Calculated properties

Sr2Ca3V3O13 in #174 / r2SCAN+U / computed band gap E_g 2.55 eV
Rb2MgI2Cl2 in I4/mmm / r2SCAN+rVV10 / volume per atom 33.0 A^3/atom